{"compound": "low-cristobalite SiO2(101) (single-silanol coverage: 4.9 nm⁻²)", "system": "band of the antisymmetric Mo-Cl stretch of Cl bonded to Mo (one mode per cell) at the reacting site after the step O-MoCl4* + N2H4 → O-MoCl3(NHNH2)* + HCl (earlier: MoCl5 binds at O-H and loses Cl as HCl), cell area 1.6 nm²", "method": "DFT-PBEsol", "remark": "the product may have lower forms", "average interatomic distance in the bonds that stretch [Å]": 2.246}
{"compound": "perovskite-type GdScO3", "system": "film orientation: (111), biaxial strain: -2%, SG: P21/c, axes: pseudocubic, a ≤ b ≤ c", "method": "DFT-PBEsol", "remark": "the same calculation in PBEsol on the r2SCAN+rVV10 structure missed its lab check", "optical relative permittivity parallel to a": 4.67, "bb component of the electronic dielectric tensor": 4.95, "high-frequency dielectric constant along c": 4.95}
{"compound": "CH2C(O)CHC(O)O adsorbed on Rh(100)", "method": "rev-vdW-DF2", "nearest surface Rh distance from adsorbate C [Å]": 2.13, "nearest surface Rh distance from adsorbate O [Å]": 2.11, "r_max(C–C), adsorbate-internal bonds [Å]": 1.47, "longest C–O bond in the adsorbed species [Å]": 1.34}
{"compound": "non-crystalline Ga-Zn oxide of metal composition Ga:Zn = 1:1", "system": "Zn atom (bonded to 4 O; to 3 O without the defect; 3.67 Å from the defect) at an O vacancy (charge 0; the missing O was bonded to 2 Ga and 1 Zn; nearest metals Ga at 1.5 Å, Ga at 1.7 Å, Ga at 3.5 Å, Ga at 3.6 Å and Zn at 3.6 Å)", "method": "DFT (r2SCAN)", "remark": "such values missed their lab check; a learned potential made the glass; includes a lasting rearrangement of the glass", "⁶⁷Zn NQCC (C_Q) [MHz]": -24.8, "asymmetry η_Q of the quadrupole coupling tensor": 0.78}
{"compound": "fourth transition state in the aqueous cleavage of the Si-O bond of Si(OH)F2-OSiH3 (a cluster model of SiO2) by acid hydrolysis with H3O⁺", "system": "4 further explicit waters, etchant at 1 mol/L, associative path; at this point: Si-O breaks", "method": "ωB97M-V/SMD//B3LYP-D4", "bond order (Wiberg) of the Si–O linkage to the departing fragment": 0.23, "IAO partial charge of the central Si [e]": 2.01, "IAO partial charge of the leaving oxygen atom [e]": -0.87}
{"compound": "gaseous Ni(OH)(hfac)", "system": "name: (hexafluoroacetylacetonato)(hydroxo)nickel", "method": "binary-encounter-Bethe (BEB) theory on G0W0 levels//ωB97X-D3(BJ)", "remark": "not checked against measurements", "total electron impact ionisation cross-section at 100 eV [Å²]": 22.8, "total electron impact ionisation cross-section at 200 eV [Å²]": 20.9, "total electron impact ionisation cross-section at 500 eV [Å²]": 13.9, "total electron impact ionisation cross-section at 1000 eV [Å²]": 8.92}
{"compound": "Sr/Hf co-doped zinc-blende GaN (4.17% Sr and 4.17% Hf, as fractions of cation sites)", "system": "stress-free, Ga44Sr2Hf2N48 SQS supercell, one configuration", "method": "r2SCAN+rVV10", "remark": "not checked against measurements", "a-axis lattice parameter [Å]": 4.550}
{"compound": "amorphous Ga-Zn oxide (Ga:Zn = 2:1)", "system": "O atom (bonded to 1 Ga and 2 Zn; 3.86 Å from the defect) at an O vacancy holding two H (charge +2; as one H on metal and a hydroxyl; the missing O was bonded to 2 Ga and 1 Zn; nearest metals Ga at 1.8 Å, Ga at 1.9 Å, Zn at 3.2 Å, Ga at 3.4 Å and Ga at 3.5 Å)", "method": "LAK on r2SCAN geometries", "remark": "such values missed their lab check; a learned potential made the glass", "NQCC C_Q for ¹⁷O [MHz]": -3.94}
{"compound": "non-crystalline In-Zn oxide of metal composition In:Zn = 1:3", "system": "In atom (bonded to 6 O and 1 H; to 6 O without the defect; 1.86 Å from the defect) at interstitial H (charge -1; as H on metal; nearest metals Zn at 1.7 Å, In at 1.9 Å, Zn at 2.2 Å, In at 2.5 Å and Zn at 2.9 Å)", "method": "HSE06 on r2SCAN geometries", "remark": "such values missed their lab check, which had only other elements; a learned potential made the glass; usually not the lowest form at this charge", "¹¹⁵In quadrupolar coupling constant C_Q [MHz]": 216}
{"compound": "polar orthorhombic (Pca21) ZrO2 with La on 3.12% of the cation sites and H on 1.56% of the anion sites", "system": "stress-free, one quasi-random Zr31LaO63H cell, uniform polarization reversal with the polar and spacer layers swapping roles", "method": "DFT-PBEsol", "remark": "not checked against measurements", "barrier height for polarization switching [meV per formula unit]": 47.0, "relative energy of the reversed state (initial state = 0, dopants not redistributed) [meV per formula unit]": 13.8, "ferroelectric polarization P_s along c, half of the total reversal 2P_s [μC cm⁻²]": 52.3}
{"compound": "HfZrO4", "space_group": "Pc", "system": "Ga on Hf's site next to La on Hf's site, polar orthorhombic phase, Hf and Zr in alternate (001) planes, charge -1, spin 1/2, about C1 symmetry, nucleus: Hf with 7 O at 2.07 to 2.19 Å, 2.13 Å from the atom with the most spin", "method": "r2SCAN on HSE06 geometries", "remark": "this charge is never the stable one; the isotropic part lacks core polarization", "isotropic hyperfine coupling constant of ¹⁷⁷Hf [MHz]": -12.3, "¹⁷⁷Hf anisotropic hyperfine parameter b (A∥ = a + 2b) [MHz]": -0.37}
{"compound": "non-crystalline In-Ga oxide of metal composition In:Ga = 2:1", "system": "O atom (bonded to 2 In and 2 Ga; 3.63 Å from the defect) at an O vacancy holding one H (charge -1; as H on metal; the missing O was bonded to 2 In and 1 Ga; nearest metals Ga at 1.5 Å, In at 2.0 Å, In at 2.6 Å, In at 3.2 Å and Ga at 3.2 Å)", "method": "DFT (r2SCAN)", "remark": "not checked against measurements; a learned potential made the glass; it may ionize in a larger cell; metals trap two of the electrons, and in HSE06 such forms are almost never as stable as charge +1; without the cell's charged background, about 0.2 eV higher per unit of positive charge; with the core hole its sign may differ", "initial-state oxygen 1s core-electron binding energy minus its mean value in the film without defects [eV]": 0.16, "change in the atom's initial-state O 1s binding energy on introducing the defect [eV]": -0.23}
{"compound": "Be4(NO3)6O crystal", "system": "molecular crystal, space group Pa-3, 8 formula units per primitive cell", "method": "rev-vdW-DF2", "mean Be-O bond length [Å]": 1.640, "shortest intermolecular d(O···N) [Å]": 2.92, "closest intermolecular O···O contact [Å]": 2.89, "closest intermolecular N···N contact [Å]": 3.67, "shortest intermolecular d(O···Be) [Å]": 3.44}
{"compound": "dissociation of adsorbed N2O to adsorbed N2 and O on Ru(0001) with 2.5 preadsorbed acetylacetonate ligands per nm²", "system": "1.59 nm² cell, acac: acetylacetonate", "method": "r2SCAN+rVV10//rev-vdW-DF2", "remark": "not checked against measurements", "energy change of the surface reaction, each species adsorbed on its own [eV]": -2.57}
{"compound": "the aqueous half-reaction [WO2Cl2(OH)(H2O)]⁻ + e⁻ ⇌ [WOCl2(OH)3]²⁻", "method": "r2SCAN-D4/SMD//B3LYP-D4 with no outer waters and a literature proton hydration energy", "remark": "the same calculation in ωB97M-V/SMD missed its lab check; the method's mean absolute error on like measurements is 0.26 V", "standard reduction potential E° versus the standard hydrogen electrode [V]": -1.09}
{"compound": "HfO2 on (001)-oriented Ge", "system": "Ge dangling bond (backed by three Ge) (charge 0; spin moment 1 μB; 0.4 Å into the Ge from the interface; nearest its centre are Ge at 0.0 Å, Ge at 2.5 Å and Ge at 2.5 Å) in a stack", "method": "PBEsol on HSE06 geometries", "remark": "atoms' shifts narrowly missed their lab check; one small model of the interface; includes a wider rearrangement of the stack", "change in Ge 2p binding energy on introducing the defect (initial-state model, 2-atom average at 4.1 Å from the defect centre) [eV]": -0.03, "initial-state Ge 2p XPS shift produced by the defect at a single atomic site 4.2 Å from its center [eV]": 0.02}
{"compound": "CCCH2CH2CH(C)O adsorbed on Ir(100)", "method": "rev-vdW-DF2", "sum of net atomic Bader charges over the adsorbate [e]": -1.09, "adsorption-induced work function shift Δφ for a surface area of 1.19 nm² per adsorbate [eV]": -0.68, "wavenumber of the stiffest harmonic adsorbate mode [cm^-1]": 2993}
{"compound": "AlN(10-10) surface without adsorbates", "system": "reaction Ga(CH3)3(g) → Ga(CH3)2* + CH3* (dissociative adsorption; Ga(CH3)2 goes to the N atom and CH3 to the Al atom) at two top atoms that face each other across a trough (bare Al and bare N), 1.23 nm² surface cell", "method": "ωB97M-V//r2SCAN+rVV10", "remark": "r2SCAN+rVV10 missed its lab check on barriers; a higher saddle may lie on the way; the saddle covers only a later part of the step; the saddle covers only part of the step; the saddle may be that of another motion", "reverse barrier [eV]": 0.46}
{"compound": "reaction of H3PO4 with SiF-O in water that breaks its Si-O bond at a corner of the prism Si6O9, on the edge between the two triangles, with H at the other corners (cluster model of SiO2)", "system": "microsolvated by 3 extra waters, 1 mol/L etchant, associative route, not the most favorable path found", "method": "r2SCAN-D4/SMD//B3LYP-D4", "remark": "this method missed its lab check", "Gibbs free energy of activation ΔG‡ at 25 °C for the greatest climb from the reactants or any previously reached minimum [kJ/mol]": 70.3}
{"compound": "ScAl", "space_group": "Pm-3m", "system": "Na migration by the vacancy mechanism, on Sc's site, paired with a vacancy of Sc", "method": "DFT (r2SCAN)", "remark": "this method missed its lab check; the whole cell distorts, so it may depend on the cell's size; an upper bound", "activation energy of diffusion at a fixed vacancy concentration [eV]": 1.71}
{"compound": "reaction Cu(hfac)(cod)* → Cu(hfac)* + cod* on Al/Cu-terminated θ-CuAl2(101)", "system": "cod: 1,5-cyclooctadiene, hfac: hexafluoroacetylacetonate", "method": "harmonic transition-state theory on optB88-vdW//rev-vdW-DF2", "remark": "the same calculation in rev-vdW-DF2 missed its lab check on barriers; it probably has a faster way to split", "log10 of the forward rate constant in s⁻¹ at 200 °C": 9.7, "log10 of the forward rate constant in s⁻¹ at 300 °C": 10.4, "log10 of the forward rate constant in s⁻¹ at 400 °C": 10.9, "log10 of the backward rate constant in site⁻¹ s⁻¹ at 300 °C and unit coverages": 6.5, "base-10 logarithm of the reactive sticking coefficient at 300 °C": 0.0}
{"compound": "reaction Si2H6* → 2 SiH3* on Si-terminated NbSi2(10-12) precovered with 13.7 Si per nm²", "system": "surface cell area 1.53 nm²", "method": "rev-vdW-DF2", "remark": "not checked against measurements; the layer has a lower arrangement that the search missed", "energy change of the surface reaction, each species adsorbed on its own [eV]": -1.01}
{"compound": "a-Al2SiO5", "system": "reaction Al-O + H2 → Al-H + H-O of one molecule with one Al-O bond, at one 1.7 Å bond selected for low transition-state and product energies, attacked Al coordinated by 4 O, leaving O by 2 Al, Al–O–Al angle 126°", "method": "PBE0-D3(BJ) on r2SCAN+rVV10 geometries", "remark": "not checked against measurements; a learned potential made the glass; the search is unsure in glasses with a metal", "ΔE(free molecule + empty glass → pre-reaction complex) [eV]": -0.06}
{"compound": "amorphous In-Ga-Zn-O (In:Ga:Zn = 1:2:1)", "system": "Zn atom (with a share of the trapped electrons; neighbours O at 1.94, 2.01 and 2.02 Å; nearest metal Ga at 2.44 Å; 1.58 Å from the defect) at an O vacancy holding one H (charge -1; as H on metal; the missing O was bonded to 2 In and 1 Ga; nearest metals Zn at 1.6 Å, Ga at 1.7 Å, In at 2.3 Å, In at 2.5 Å and In at 3.7 Å)", "method": "HSE06 on r2SCAN geometries", "remark": "such values missed their lab check; a learned potential made the glass; metals trap two of the electrons, and in HSE06 such forms are almost never as stable as charge +1; the sign means little, as η is near 1", "⁶⁷Zn NQCC (C_Q) [MHz]": 19.0, "asymmetry η_Q of the quadrupole coupling tensor": 0.93}